DFT results

formula  system  method  remark  result
amorphous Si3N4 with 4.3 NH2 and 4.3 NH per nm², carrying the product of N-H* + Ru(EtCp)(dmpd) → N-Ru(EtCp)* + Hdmpd  reaction Ru(EtCp)* + H2 → RuH(EtCp)* + H* (with that H on an atom that held the fragment), 1.16 nm² cell  rev-vdW-DF2//r2SCAN+rVV10  not checked against measurements; a higher saddle may lie on the way; an unconfirmed saddle; includes a rearrangement of the surface; its edge-sharing tetrahedra may be unusually reactive; one patch of a glass that a learned potential made; the precursor's own reaction is doubtful; the reference surface relaxed to a lower form; the slab has a lower form  barrier height measured from the adsorbed state 0.97 eV
amorphous SiO2 with 4.1×10¹⁴ OH/cm²  reaction O-H* + SiHMe(OEt)2 → O-SiHMe(OEt)* + EtOH (first ligand exchange), 1.45 nm² cell  rev-vdW-DF2//r2SCAN+rVV10  r2SCAN+rVV10 missed its lab check on barriers; one patch of a glass that a learned potential made  ΔE‡ (from the adsorbed state) 1.16 eV; E_TS − E(separated reactants) -0.05 eV; reverse barrier from the adsorbed products 1.11 eV
H-Si(100) surface (2×1, 1 H on each dimer atom)  etch step H2O2(g) → H2O (near the surface, with no covalent bond to it) + O (on a further Si and its neighbour Si), with the surface's Si-Si parted (the first reaction of H2O2 near the Si-Si dimer bond of (*Si)2(*SiH)SiH; biaxially strained by +2%), 1.23 nm² cell  RPBE//r2SCAN+rVV10  r2SCAN+rVV10 missed its lab check on barriers; another bond may react more easily  barrier height ΔE‡ above the adsorbed pre-reaction complex 0.88 eV; energy of the transition state with respect to the infinitely separated reactants 0.99 eV; backward activation energy E_a,b 4.97 eV; overall energy barrier (largest rise from any state to a later one) 0.99 eV
otherwise H-covered Si(001)-2×1, with its top two layers of Ge  reaction Cl* + H* → HCl(g) (recombinative desorption) at the two atoms of one dimer (Ge-Cl and Ge-H), 2.36 nm² cell  rev-vdW-DF2//r2SCAN+rVV10  r2SCAN+rVV10 missed its lab check on barriers  activation energy 1.53 eV; reverse barrier from the adsorbed products 0.06 eV; energetic span δE, max(E_j − E_i) with state j after state i, desorption included 1.73 eV
Cl-covered Ge(110)  reaction GeH4(g) + Cl* → H* + GeH3Cl(g) (exchange with a surface group; the two bonds swap partners) at a surface Ge atom, 1.36 nm² cell  ωB97M-V//r2SCAN+rVV10  not checked against measurements; includes the strain of a crowded layer  ΔE‡ (from the adsorbed state) 2.07 eV; E_TS − E(separated reactants) 1.85 eV; reverse barrier from the adsorbed products 1.15 eV
amorphous HfO2 with 6.7 OH per 100 Å² of surface  reaction C4H10O3P* + H2 → BuPO3H2 + H* at a full inhibitor layer of butylphosphonic acid (bound by BuPO3H2 + OH* → PC4H10O3* + H2O; 3.3 per nm²), 1.19 nm² cell  optB88-vdW//r2SCAN+rVV10  r2SCAN+rVV10 missed its lab check on layers' densities and losses; one patch of a glass that a learned potential made  barrier height measured from the adsorbed state 1.97 eV; energy of the transition state with respect to the separated reactants 1.94 eV; reaction energy from the separated reactants to the separated products 3.79 eV
amorphous Al2O3  reaction Al-O + CH3OH → Al-OCH3 + H-O of one molecule with one Al-O bond, at the bond with the lowest transition state found  r2SCAN+rVV10  barely checked against measurements; a learned potential made the glass; probably about 0.2 eV too low, to judge by coupled cluster on molecules; the search is unsure in glasses with a metal; the molecule may have easier ways to react; the attacked bond doesn't fully break; a higher saddle may lie on the way  activation energy E_a from the lowest-energy pre-reaction state at the bond 0.05 eV
otherwise hydrogen-terminated GaN(0001) surface with one substitutional indium atom on the nearest same-sublattice top-layer site not bonded to the reaction site  reaction NH2* + H* → NH3(g) (recombinative desorption) at two neighbouring top atoms (Ga-NH2 and Ga-H), H on three top atoms in four, 1.05 nm² cell  RPBE//r2SCAN+rVV10  r2SCAN+rVV10 missed its lab check on barriers  activation energy 1.21 eV; reverse barrier from the adsorbed products 0.49 eV; energetic span δE, max(E_j − E_i) with state j after state i, desorption included 1.83 eV
bare TiN(100)  reaction [C2H5O]* + Mo(PhEt)2 → [C2H5O]Mo(PhEt)* + PhEt (Mo(PhEt)2 = bis(ethylbenzene)molybdenum) at a full inhibitor layer of ethanol (bound by EtOH → C2H5O* + ½ H2; 6.7 per nm²), 1.78 nm² cell  r2SCAN+rVV10  not checked against measurements; from a constrained structure, not a true saddle; its electronic state is in doubt  barrier height measured from the adsorbed state 3.38 eV